Relaxed structures from a DFT study of the reaction NH2* → NH* + H* (decomposition of an adsorbed fragment; the group's H moves to a surface Ge atom that is two bonds from its site, and its N atom bonds to a surface Ge atom that is bonded to its site) at neighbouring atoms of two dimers in one row (Ge-NH2 and Ge-H) on otherwise clean Ge(001)-2×1

They can include metastable forms and reference structures, such as a clean host or a free molecule. Learned potentials proposed many of the starting structures, and made any amorphous part.

A slab (Ge112H35N), relaxed in r2SCAN+rVV10 with the first 64 atoms held:
148
Lattice="16.001 0 0 0 16.001 0 0 0 25" pbc="T T F"
H 2 0.829 6
H 6 0.829 6
H 10.001 0.829 6
H 14.001 0.829 6
H 2 3.171 6
H 6 3.171 6
H 10.001 3.171 6
H 14.001 3.171 6
H 2 4.829 6
H 6 4.829 6
H 10.001 4.829 6
H 14.001 4.829 6
H 2 7.171 6
H 6 7.171 6
H 10.001 7.171 6
H 14.001 7.171 6
H 2 8.83 6
H 6 8.83 6
H 10.001 8.83 6
H 14.001 8.83 6
H 2 11.172 6
H 6 11.172 6
H 10.001 11.172 6
H 14.001 11.172 6
H 2 12.83 6
H 6 12.83 6
H 10.001 12.83 6
H 14.001 12.83 6
H 2 15.172 6
H 6 15.172 6
H 10.001 15.172 6
H 14.001 15.172 6
Ge 2 2 7
Ge 6 2 7
Ge 10.001 2 7
Ge 14.001 2 7
Ge 2 6 7
Ge 6 6 7
Ge 10.001 6 7
Ge 14.001 6 7
Ge 2 10.001 7
Ge 6 10.001 7
Ge 10.001 10.001 7
Ge 14.001 10.001 7
Ge 2 14.001 7
Ge 6 14.001 7
Ge 10.001 14.001 7
Ge 14.001 14.001 7
Ge 0 2 8.414
Ge 4 2 8.414
Ge 8.001 2 8.414
Ge 12.001 2 8.414
Ge 0 6 8.414
Ge 4 6 8.414
Ge 8.001 6 8.414
Ge 12.001 6 8.414
Ge 0 10.001 8.414
Ge 4 10.001 8.414
Ge 8.001 10.001 8.414
Ge 12.001 10.001 8.414
Ge 0 14.001 8.414
Ge 4 14.001 8.414
Ge 8.001 14.001 8.414
Ge 12.001 14.001 8.414
Ge 4.065 0 9.824
Ge 7.997 0.003 9.829
Ge 12.06 0 9.831
Ge 4.007 3.994 9.814
Ge 7.951 4.004 9.83
Ge 12.01 4.007 9.831
Ge 15.95 3.994 9.809
Ge 4.055 8 9.82
Ge 7.98 7.999 9.819
Ge 12.054 7.999 9.825
Ge 15.981 8.004 9.823
Ge 4.009 12.003 9.823
Ge 7.96 11.998 9.824
Ge 12.02 12 9.827
Ge 15.938 12.003 9.82
Ge 15.981 15.999 9.83
Ge 1.97 3.994 11.141
Ge 2.026 8.003 11.142
Ge 10.015 8.022 11.147
Ge 1.965 12.003 11.145
Ge 2.033 15.997 11.142
Ge 9.973 4.032 11.184
Ge 9.983 12.011 11.164
Ge 10.034 15.995 11.166
Ge 5.963 3.97 11.305
Ge 13.989 3.973 11.3
Ge 6.025 7.994 11.32
Ge 14.021 8.016 11.328
Ge 5.978 12.011 11.306
Ge 13.982 12.018 11.329
Ge 6.036 15.996 11.327
Ge 14.024 15.975 11.343
Ge 2.005 1.996 12.532
Ge 10.011 2.014 12.548
Ge 1.994 5.998 12.521
Ge 2.001 10 12.534
Ge 10.058 9.997 12.539
Ge 2 14.002 12.539
Ge 9.993 6.062 12.578
Ge 10.059 14.002 12.556
Ge 5.952 5.962 12.744
Ge 14.043 5.975 12.725
Ge 6.006 1.989 12.797
Ge 14.015 1.988 12.781
Ge 5.984 10.016 12.754
Ge 13.986 10.02 12.786
Ge 6.006 13.997 12.786
Ge 13.95 13.994 12.835
Ge 8.101 10.147 14.036
Ge 11.942 1.824 14.138
Ge 3.917 1.86 14.131
Ge 0.094 2.115 14.125
Ge 8.101 2.098 14.139
Ge 8.008 5.755 14.094
Ge 0.091 5.861 14.119
Ge 11.983 6.022 14.065
Ge 3.897 6.116 14.113
Ge 3.917 9.877 14.123
Ge 0.078 10.137 14.121
Ge 11.907 10.193 14.131
Ge 0.072 13.862 14.122
Ge 8.109 13.928 14.104
Ge 3.919 14.127 14.129
Ge 11.868 13.943 14.196
Ge 9.068 0 14.937
Ge 11.024 3.933 14.919
Ge 3.007 3.986 14.911
Ge 0.978 8.003 14.897
Ge 3.013 12.002 14.917
Ge 0.987 15.981 14.914
Ge 8.48 7.958 14.993
Ge 11.725 8.093 15.391
Ge 8.938 12.013 15.427
Ge 0.617 3.991 15.737
Ge 8.634 3.962 15.747
Ge 3.376 7.994 15.726
Ge 0.623 11.999 15.741
Ge 11.44 15.932 15.709
Ge 3.379 15.994 15.745
Ge 11.475 12.03 15.797
N 9.961 7.855 16.046
H 9.945 6.958 16.532
H 12.616 8.01 16.647
H 8.111 11.98 16.732

A slab (Ge112H35N), relaxed in r2SCAN+rVV10 with the first 64 atoms held:
148
Lattice="16.001 0 0 0 16.001 0 0 0 25" pbc="T T F"
H 2 0.829 6
H 6 0.829 6
H 10.001 0.829 6
H 14.001 0.829 6
H 2 3.171 6
H 6 3.171 6
H 10.001 3.171 6
H 14.001 3.171 6
H 2 4.829 6
H 6 4.829 6
H 10.001 4.829 6
H 14.001 4.829 6
H 2 7.171 6
H 6 7.171 6
H 10.001 7.171 6
H 14.001 7.171 6
H 2 8.83 6
H 6 8.83 6
H 10.001 8.83 6
H 14.001 8.83 6
H 2 11.172 6
H 6 11.172 6
H 10.001 11.172 6
H 14.001 11.172 6
H 2 12.83 6
H 6 12.83 6
H 10.001 12.83 6
H 14.001 12.83 6
H 2 15.172 6
H 6 15.172 6
H 10.001 15.172 6
H 14.001 15.172 6
Ge 2 2 7
Ge 6 2 7
Ge 10.001 2 7
Ge 14.001 2 7
Ge 2 6 7
Ge 6 6 7
Ge 10.001 6 7
Ge 14.001 6 7
Ge 2 10.001 7
Ge 6 10.001 7
Ge 10.001 10.001 7
Ge 14.001 10.001 7
Ge 2 14.001 7
Ge 6 14.001 7
Ge 10.001 14.001 7
Ge 14.001 14.001 7
Ge 0 2 8.414
Ge 4 2 8.414
Ge 8.001 2 8.414
Ge 12.001 2 8.414
Ge 0 6 8.414
Ge 4 6 8.414
Ge 8.001 6 8.414
Ge 12.001 6 8.414
Ge 0 10.001 8.414
Ge 4 10.001 8.414
Ge 8.001 10.001 8.414
Ge 12.001 10.001 8.414
Ge 0 14.001 8.414
Ge 4 14.001 8.414
Ge 8.001 14.001 8.414
Ge 12.001 14.001 8.414
Ge 4.066 0.001 9.823
Ge 8.001 0.004 9.832
Ge 12.062 0.001 9.832
Ge 4.018 3.998 9.822
Ge 7.951 4.001 9.826
Ge 12.023 4 9.821
Ge 15.952 3.996 9.814
Ge 4.053 8 9.82
Ge 7.976 8.002 9.816
Ge 12.051 8.002 9.826
Ge 15.98 8.001 9.823
Ge 4.001 12.007 9.817
Ge 7.96 11.996 9.829
Ge 12.008 11.994 9.837
Ge 15.938 12.006 9.814
Ge 15.981 15.999 9.831
Ge 2.034 -0.001 11.142
Ge 1.975 3.998 11.143
Ge 2.024 8.002 11.142
Ge 10.008 8.029 11.143
Ge 1.961 12.007 11.143
Ge 9.985 4.004 11.153
Ge 9.972 11.982 11.194
Ge 10.04 15.988 11.172
Ge 6.037 0.007 11.326
Ge 5.977 3.991 11.321
Ge 13.989 3.981 11.309
Ge 6.023 8.004 11.318
Ge 14.02 8.014 11.326
Ge 5.967 12.029 11.292
Ge 13.983 12.026 11.317
Ge 14.025 15.978 11.346
Ge 2.008 1.999 12.532
Ge 2.004 6.001 12.528
Ge 10.006 6.031 12.505
Ge 1.99 10.003 12.528
Ge 1.998 14.005 12.539
Ge 10.012 2.012 12.556
Ge 10.037 9.96 12.602
Ge 10.059 13.991 12.559
Ge 14.035 5.983 12.744
Ge 5.947 10.038 12.732
Ge 6.011 2 12.799
Ge 14.018 1.991 12.785
Ge 5.994 5.992 12.769
Ge 13.996 10.029 12.761
Ge 6.001 14.008 12.782
Ge 13.95 13.993 12.833
Ge 11.936 5.969 14.04
Ge 11.95 1.806 14.15
Ge 3.92 1.871 14.13
Ge 0.099 2.119 14.127
Ge 8.102 5.801 14.074
Ge 0.094 5.864 14.125
Ge 3.917 6.13 14.12
Ge 3.899 9.889 14.114
Ge 0.072 10.139 14.114
Ge 11.948 10.139 14.132
Ge 8.011 10.186 14.066
Ge 0.07 13.865 14.122
Ge 8.107 13.963 14.096
Ge 3.918 14.138 14.131
Ge 8.098 2.133 14.152
Ge 11.869 13.923 14.197
Ge 9.068 0.032 14.933
Ge 11.001 3.894 14.947
Ge 3.018 4.001 14.912
Ge 0.977 8.009 14.896
Ge 3.005 12.015 14.914
Ge 0.987 15.984 14.915
Ge 8.508 8.014 14.996
Ge 11.756 8.011 15.375
Ge 8.93 12.048 15.417
Ge 3.38 0.004 15.745
Ge 0.628 3.993 15.741
Ge 3.375 8.01 15.725
Ge 0.615 12 15.738
Ge 11.438 15.911 15.709
Ge 8.613 4.004 15.771
Ge 11.472 11.995 15.778
N 9.984 8.143 16.056
H 9.951 9.046 16.534
H 12.652 7.916 16.627
H 8.126 12.023 16.738

A slab (Ge112H35N), relaxed in r2SCAN+rVV10 with the first 64 atoms held:
148
Lattice="16.001 0 0 0 16.001 0 0 0 25" pbc="T T F"
H 2 0.829 6
H 6 0.829 6
H 10.001 0.829 6
H 14.001 0.829 6
H 2 3.171 6
H 6 3.171 6
H 10.001 3.171 6
H 14.001 3.171 6
H 2 4.829 6
H 6 4.829 6
H 10.001 4.829 6
H 14.001 4.829 6
H 2 7.171 6
H 6 7.171 6
H 10.001 7.171 6
H 14.001 7.171 6
H 2 8.83 6
H 6 8.83 6
H 10.001 8.83 6
H 14.001 8.83 6
H 2 11.172 6
H 6 11.172 6
H 10.001 11.172 6
H 14.001 11.172 6
H 2 12.83 6
H 6 12.83 6
H 10.001 12.83 6
H 14.001 12.83 6
H 2 15.172 6
H 6 15.172 6
H 10.001 15.172 6
H 14.001 15.172 6
Ge 2 2 7
Ge 6 2 7
Ge 10.001 2 7
Ge 14.001 2 7
Ge 2 6 7
Ge 6 6 7
Ge 10.001 6 7
Ge 14.001 6 7
Ge 2 10.001 7
Ge 6 10.001 7
Ge 10.001 10.001 7
Ge 14.001 10.001 7
Ge 2 14.001 7
Ge 6 14.001 7
Ge 10.001 14.001 7
Ge 14.001 14.001 7
Ge 0 2 8.414
Ge 4 2 8.414
Ge 8.001 2 8.414
Ge 12.001 2 8.414
Ge 0 6 8.414
Ge 4 6 8.414
Ge 8.001 6 8.414
Ge 12.001 6 8.414
Ge 0 10.001 8.414
Ge 4 10.001 8.414
Ge 8.001 10.001 8.414
Ge 12.001 10.001 8.414
Ge 0 14.001 8.414
Ge 4 14.001 8.414
Ge 8.001 14.001 8.414
Ge 12.001 14.001 8.414
Ge 4.058 0.002 9.816
Ge 12.07 0 9.819
Ge 15.992 0.005 9.821
Ge 3.99 3.993 9.815
Ge 7.949 3.997 9.826
Ge 11.993 4.001 9.832
Ge 15.919 4.002 9.827
Ge 4.066 7.998 9.835
Ge 7.985 8.005 9.831
Ge 12.03 8 9.845
Ge 15.977 7.999 9.826
Ge 4.021 11.999 9.823
Ge 7.947 12.001 9.817
Ge 12.042 12.005 9.808
Ge 15.955 12.002 9.817
Ge 7.992 15.996 9.825
Ge 2.034 0.005 11.144
Ge 10.043 0.035 11.142
Ge 1.948 3.997 11.144
Ge 2.025 7.994 11.142
Ge 1.981 11.998 11.146
Ge 9.999 12.017 11.109
Ge 9.962 4.031 11.18
Ge 9.997 7.978 11.198
Ge 6.024 0.005 11.311
Ge 14.038 0.035 11.32
Ge 5.952 3.956 11.286
Ge 13.951 4.012 11.338
Ge 14.014 7.984 11.331
Ge 5.986 11.987 11.326
Ge 13.993 12.013 11.317
Ge 6.042 7.952 11.351
Ge 1.999 2 12.543
Ge 10.043 2.01 12.541
Ge 1.972 5.998 12.535
Ge 2.009 9.995 12.531
Ge 10.023 10.049 12.506
Ge 2.011 14.002 12.526
Ge 10.018 14.005 12.499
Ge 9.924 6.003 12.615
Ge 6.014 1.986 12.788
Ge 13.973 2.017 12.808
Ge 5.988 5.902 12.769
Ge 13.931 6.003 12.824
Ge 5.982 9.983 12.79
Ge 14.038 10.006 12.758
Ge 5.968 14.006 12.758
Ge 14.043 14.028 12.755
Ge 8.077 14.103 14.04
Ge 3.922 1.868 14.129
Ge 11.885 1.993 14.142
Ge 0.071 2.139 14.129
Ge 8.108 2.175 14.11
Ge 0.048 5.862 14.13
Ge 11.811 6.026 14.147
Ge 3.901 6.101 14.104
Ge 3.908 9.857 14.145
Ge 11.956 9.874 14.081
Ge 0.101 10.126 14.124
Ge 8.11 10.233 14.061
Ge 0.105 13.886 14.118
Ge 3.91 14.131 14.135
Ge 11.965 14.224 14.078
Ge 8.021 5.614 14.164
Ge 0.989 0.019 14.913
Ge 9.071 0.123 14.89
Ge 3 3.986 14.92
Ge 0.974 7.982 14.914
Ge 3.014 11.996 14.915
Ge 11.274 12.065 14.895
H 6.928 7.578 15.206
Ge 9.163 8.373 15.2
N 7.846 7.149 15.28
Ge 8.812 12.181 15.292
Ge 11.168 3.989 15.384
Ge 3.38 0.005 15.747
Ge 11.445 0.065 15.71
Ge 0.611 3.999 15.748
Ge 3.371 7.966 15.735
Ge 11.554 8.002 15.73
Ge 0.621 12.007 15.733
Ge 8.629 3.887 15.841
H 11.893 3.991 16.749
H 8.425 12.121 16.776

A slab (Ge112H37N), relaxed in r2SCAN+rVV10 with the first 64 atoms held:
150
Lattice="16.001 0 0 0 16.001 0 0 0 25" pbc="T T F"
H 2 0.829 6
H 6 0.829 6
H 10.001 0.829 6
H 14.001 0.829 6
H 2 3.171 6
H 6 3.171 6
H 10.001 3.171 6
H 14.001 3.171 6
H 2 4.829 6
H 6 4.829 6
H 10.001 4.829 6
H 14.001 4.829 6
H 2 7.171 6
H 6 7.171 6
H 10.001 7.171 6
H 14.001 7.171 6
H 2 8.83 6
H 6 8.83 6
H 10.001 8.83 6
H 14.001 8.83 6
H 2 11.172 6
H 6 11.172 6
H 10.001 11.172 6
H 14.001 11.172 6
H 2 12.83 6
H 6 12.83 6
H 10.001 12.83 6
H 14.001 12.83 6
H 2 15.172 6
H 6 15.172 6
H 10.001 15.172 6
H 14.001 15.172 6
Ge 2 2 7
Ge 6 2 7
Ge 10.001 2 7
Ge 14.001 2 7
Ge 2 6 7
Ge 6 6 7
Ge 10.001 6 7
Ge 14.001 6 7
Ge 2 10.001 7
Ge 6 10.001 7
Ge 10.001 10.001 7
Ge 14.001 10.001 7
Ge 2 14.001 7
Ge 6 14.001 7
Ge 10.001 14.001 7
Ge 14.001 14.001 7
Ge 0 2 8.414
Ge 4 2 8.414
Ge 8.001 2 8.414
Ge 12.001 2 8.414
Ge 0 6 8.414
Ge 4 6 8.414
Ge 8.001 6 8.414
Ge 12.001 6 8.414
Ge 0 10.001 8.414
Ge 4 10.001 8.414
Ge 8.001 10.001 8.414
Ge 12.001 10.001 8.414
Ge 0 14.001 8.414
Ge 4 14.001 8.414
Ge 8.001 14.001 8.414
Ge 12.001 14.001 8.414
Ge 4.061 0.001 9.822
Ge 7.988 0.004 9.822
Ge 12.059 0.001 9.825
Ge 15.982 0 9.828
Ge 4.017 3.998 9.824
Ge 7.952 4.002 9.831
Ge 12.005 3.999 9.828
Ge 15.945 3.996 9.816
Ge 4.059 7.999 9.822
Ge 7.977 7.999 9.818
Ge 12.05 8 9.823
Ge 15.985 8.001 9.825
Ge 4.013 12.003 9.822
Ge 7.961 11.998 9.827
Ge 12.013 12 9.824
Ge 15.943 12.004 9.819
Ge 2.031 0.001 11.143
Ge 10.026 0.001 11.149
Ge 1.971 4 11.141
Ge 2.03 8.001 11.144
Ge 10.014 8.001 11.139
Ge 1.97 12.002 11.144
Ge 9.975 4.029 11.179
Ge 9.986 11.976 11.17
Ge 6.029 0.008 11.323
Ge 5.975 4 11.325
Ge 13.978 3.986 11.308
Ge 6.023 7.993 11.326
Ge 14.02 8.001 11.322
Ge 5.979 12.005 11.308
Ge 13.979 12.015 11.316
Ge 14.024 15.992 11.337
Ge 2.002 2.001 12.532
Ge 10.002 2.005 12.548
Ge 2.002 5.999 12.531
Ge 2 10.002 12.534
Ge 9.995 9.962 12.544
Ge 2 14.003 12.534
Ge 10.037 14.002 12.514
Ge 9.962 6.039 12.56
Ge 6.001 2.002 12.793
Ge 14.006 1.998 12.788
Ge 6.014 5.987 12.789
Ge 14.019 5.981 12.756
Ge 5.989 10.014 12.761
Ge 14.012 10.013 12.763
Ge 5.988 14.003 12.77
Ge 13.983 13.998 12.807
Ge 11.927 1.846 14.142
Ge 3.913 1.873 14.129
Ge 0.09 2.125 14.127
Ge 8.083 2.144 14.149
Ge 0.088 5.863 14.121
Ge 8.093 5.916 14.137
Ge 11.93 6.008 14.07
Ge 3.921 6.128 14.115
Ge 3.918 9.873 14.121
Ge 8.082 10.009 14.064
Ge 11.913 10.021 14.059
Ge 0.084 10.132 14.123
Ge 0.083 13.867 14.126
Ge 8.098 13.977 14.065
Ge 3.914 14.133 14.13
Ge 11.876 14.089 14.124
Ge 9.042 0.048 14.939
Ge 10.969 3.937 14.938
Ge 3.016 4.005 14.912
Ge 0.982 7.998 14.904
Ge 3.017 12 14.911
Ge 0.987 15.994 14.914
Ge 8.788 11.991 15.33
Ge 11.279 12.028 15.315
Ge 8.305 7.996 15.434
Ge 11.641 8.031 15.455
Ge 3.378 0.003 15.742
Ge 0.624 3.997 15.74
Ge 8.592 4.027 15.741
Ge 3.377 7.997 15.729
Ge 0.626 11.999 15.739
Ge 11.426 15.969 15.744
N 9.975 8.113 16.243
H 7.317 8.013 16.617
H 12.635 7.989 16.629
H 8.233 12.015 16.763
H 11.777 11.984 16.771
H 9.974 7.753 17.19

A slab (Ge112H35N), relaxed in r2SCAN+rVV10 with the first 64 atoms held:
148
Lattice="16.001 0 0 0 16.001 0 0 0 25" pbc="T T F"
H 2 0.829 6
H 6 0.829 6
H 10.001 0.829 6
H 14.001 0.829 6
H 2 3.171 6
H 6 3.171 6
H 10.001 3.171 6
H 14.001 3.171 6
H 2 4.829 6
H 6 4.829 6
H 10.001 4.829 6
H 14.001 4.829 6
H 2 7.171 6
H 6 7.171 6
H 10.001 7.171 6
H 14.001 7.171 6
H 2 8.83 6
H 6 8.83 6
H 10.001 8.83 6
H 14.001 8.83 6
H 2 11.172 6
H 6 11.172 6
H 10.001 11.172 6
H 14.001 11.172 6
H 2 12.83 6
H 6 12.83 6
H 10.001 12.83 6
H 14.001 12.83 6
H 2 15.172 6
H 6 15.172 6
H 10.001 15.172 6
H 14.001 15.172 6
Ge 2 2 7
Ge 6 2 7
Ge 10.001 2 7
Ge 14.001 2 7
Ge 2 6 7
Ge 6 6 7
Ge 10.001 6 7
Ge 14.001 6 7
Ge 2 10.001 7
Ge 6 10.001 7
Ge 10.001 10.001 7
Ge 14.001 10.001 7
Ge 2 14.001 7
Ge 6 14.001 7
Ge 10.001 14.001 7
Ge 14.001 14.001 7
Ge 0 2 8.414
Ge 4 2 8.414
Ge 8.001 2 8.414
Ge 12.001 2 8.414
Ge 0 6 8.414
Ge 4 6 8.414
Ge 8.001 6 8.414
Ge 12.001 6 8.414
Ge 0 10.001 8.414
Ge 4 10.001 8.414
Ge 8.001 10.001 8.414
Ge 12.001 10.001 8.414
Ge 0 14.001 8.414
Ge 4 14.001 8.414
Ge 8.001 14.001 8.414
Ge 12.001 14.001 8.414
Ge 4.06 0.002 9.82
Ge 7.988 0.002 9.823
Ge 12.059 0 9.827
Ge 15.984 0 9.827
Ge 4.015 3.998 9.822
Ge 7.95 4.002 9.831
Ge 12.006 4.001 9.828
Ge 15.947 3.996 9.815
Ge 4.061 7.999 9.822
Ge 7.975 8 9.82
Ge 12.048 8 9.826
Ge 15.986 8.001 9.825
Ge 4.015 12.002 9.822
Ge 7.96 11.999 9.828
Ge 12.017 12.001 9.824
Ge 15.944 12.003 9.82
Ge 2.031 0 11.143
Ge 1.971 3.999 11.142
Ge 2.031 8.001 11.144
Ge 10.011 7.999 11.146
Ge 1.971 12 11.144
Ge 10.028 0.001 11.153
Ge 9.972 4.034 11.178
Ge 9.988 11.983 11.168
Ge 6.027 0.008 11.321
Ge 5.972 3.997 11.321
Ge 13.98 3.986 11.305
Ge 6.022 7.991 11.33
Ge 14.02 7.999 11.322
Ge 5.979 12.001 11.313
Ge 13.98 12.014 11.319
Ge 14.026 15.995 11.335
Ge 2.002 2 12.532
Ge 10.001 2.01 12.541
Ge 2.001 5.999 12.531
Ge 2.004 10 12.536
Ge 9.994 9.972 12.542
Ge 2.001 14.001 12.532
Ge 10.028 13.996 12.529
Ge 9.963 6.043 12.574
Ge 5.998 2.001 12.791
Ge 14.007 2.001 12.785
Ge 6.007 5.98 12.789
Ge 14.023 5.979 12.753
Ge 5.996 10.01 12.768
Ge 14.017 10.011 12.766
Ge 5.983 14.005 12.768
Ge 13.99 14.001 12.806
Ge 3.913 1.872 14.129
Ge 11.924 1.864 14.132
Ge 0.089 2.127 14.127
Ge 8.084 2.138 14.139
Ge 0.089 5.865 14.121
Ge 8.072 5.892 14.15
Ge 11.938 6.021 14.071
Ge 3.918 6.126 14.115
Ge 3.922 9.871 14.123
Ge 8.084 9.998 14.079
Ge 11.915 10.041 14.061
Ge 0.088 10.13 14.125
Ge 0.086 13.869 14.125
Ge 8.083 13.976 14.078
Ge 3.912 14.131 14.129
Ge 11.891 14.105 14.13
Ge 9.041 0.044 14.932
Ge 3.013 4.003 14.912
Ge 10.972 3.953 14.935
Ge 0.986 7.997 14.907
Ge 3.019 11.997 14.912
Ge 0.987 15.997 14.913
Ge 8.782 11.989 15.332
Ge 11.289 12.043 15.341
Ge 11.641 8.048 15.447
Ge 8.26 7.986 15.476
Ge 3.378 0.002 15.742
Ge 0.622 3.998 15.74
Ge 8.595 4.008 15.742
Ge 3.383 7.995 15.733
Ge 0.626 12 15.74
Ge 11.425 15.99 15.734
N 9.964 8.053 16.241
H 12.65 8.001 16.612
H 8.21 12.015 16.759
H 9.988 7.48 17.08
